Simulation summary

fragmentation of surface-bound Al(Me-amd)I into AlI and Me-amd adsorbates on the aluminum/nickel-terminated (110) face of NiAl, Me-amd: N,N'-dimethylacetamidinate by rev-vdW-DF2 (remark: this method missed its lab check; only an estimate, as no saddle converged; the top lies below the separated reactants or products) → intrinsic activation energy of the surface step, from the adsorbed reactant 0.52 eV
surface dissociation step CH3NH2* + * → CH2NH2* + H* on Al/Ir-terminated IrAl(110) by r2SCAN+rVV10//rev-vdW-DF2 (remark: the same calculation in rev-vdW-DF2 missed its lab check) → intrinsic activation energy of the surface step, from the adsorbed reactant 0.87 eV, apparent activation energy relative to the gas-phase reactant -0.45 eV
dissociation of adsorbed SiHSiH into 2 adsorbed SiH on Ru(10-15) by optB88-vdW//rev-vdW-DF2 (remark: the same calculation in rev-vdW-DF2 missed its lab check; an adsorbate has partly split) → intrinsic activation energy of the surface step, from the adsorbed reactant 0.81 eV
reaction Cu(Me-amd)* → Cu(CH3NC(CH3)NCH2)* + H* on Al-terminated θ-CuAl2(001), Me-amd: N,N'-dimethylacetamidinate by RPBE//rev-vdW-DF2 (remark: the surface itself rearranges) → intrinsic activation energy of the surface step, from the adsorbed reactant 1.30 eV, apparent activation energy relative to the gas-phase reactant -2.11 eV
CH3C(CH2)NH2* → CH3C(CH)NH2* + H* on Co(0001) by r2SCAN+rVV10//rev-vdW-DF2 (remark: the same calculation in rev-vdW-DF2 missed its lab check) → intrinsic activation energy of the surface step, from the adsorbed reactant 0.50 eV, apparent activation energy relative to the gas-phase reactant -1.12 eV
the reaction Ti(N(CH3)2)2(Cp)* → Ti(N(CH3)2)(Cp)* + N(CH3)2* on Al-terminated Al3Ti(110) by rev-vdW-DF2 (remark: this method missed its lab check) → intrinsic activation energy of the surface step, from the adsorbed reactant 0.55 eV
the reaction SiHCH3* → CH3* + SiH* on Mo(110) by rev-vdW-DF2 (remark: this method missed its lab check) → intrinsic activation energy of the surface step, from the adsorbed reactant 1.06 eV
reaction Ir(MeCp)(chd)* → Ir(cyclo[CH2CHCHCHCHCH])(MeCp)* + H* on Ir(111), chd: 1,3-cyclohexadiene by optB88-vdW//rev-vdW-DF2 (remark: the same calculation in rev-vdW-DF2 missed its lab check) → intrinsic activation energy of the surface step, from the adsorbed reactant 0.49 eV, apparent activation energy relative to the gas-phase reactant -0.78 eV
CH2CH* → CH2* + CH* on the N-terminated ε-TaN(10-11) surface by RPBE//rev-vdW-DF2 → intrinsic activation energy of the surface step, from the adsorbed reactant 0.91 eV
*MoO(H2O)N → *MoON + *H2O on β-Mo2N(001) (Mo/N-terminated) by r2SCAN+rVV10//rev-vdW-DF2 (remark: the same calculation in rev-vdW-DF2 missed its lab check) → intrinsic activation energy of the surface step, from the adsorbed reactant 0.60 eV
Al(CH3)Br* → Al(CH3)* + Br* on W(110) by rev-vdW-DF2 (remark: this method missed its lab check; a bond is so stretched that an adsorbate may be little more than its pieces) → intrinsic activation energy of the surface step, from the adsorbed reactant 0.03 eV
reaction Al(CH3CH(CH2)CH3)2(Cp)* → Al(CH3CH(CH2)CH3)(Cp)* + CH3CH(CH2)CH3* on Al-terminated RuAl(100) by optB88-vdW//rev-vdW-DF2 (remark: the same calculation in rev-vdW-DF2 missed its lab check) → intrinsic activation energy of the surface step, from the adsorbed reactant 0.72 eV, apparent activation energy relative to the gas-phase reactant -1.21 eV
elementary step *Al(N(CH3)2)(CH3O) → *Al(N(CH3)2) + *CH3O on Al3Ta(110) (Al termination) by rev-vdW-DF2 (remark: this method missed its lab check) → intrinsic activation energy of the surface step, from the adsorbed reactant 0.57 eV
surface reaction SiH2Cl2(a) → SiH2Cl(a) + Cl(a) on the Si termination of TiSi(210) (unit cell axes b < c < a) by r2SCAN+rVV10//rev-vdW-DF2 (remark: the same calculation in rev-vdW-DF2 missed its lab check; it probably has a faster way to split) → intrinsic activation energy of the surface step, from the adsorbed reactant 0.11 eV, apparent activation energy relative to the gas-phase reactant -1.36 eV
AlCl(a) → Al(a) + Cl(a) dissociation step on the Rh(211) facet by r2SCAN+rVV10//rev-vdW-DF2 (remark: the same calculation in rev-vdW-DF2 missed its lab check; the slab's lower magnetic state isn't used) → intrinsic activation energy of the surface step, from the adsorbed reactant 0.46 eV, apparent activation energy relative to the gas-phase reactant -4.23 eV
PO* → O* + P* on the Si-terminated PtSi(011) surface (b < a < c setting) by rev-vdW-DF2 (remark: this method missed its lab check) → intrinsic activation energy of the surface step, from the adsorbed reactant 1.01 eV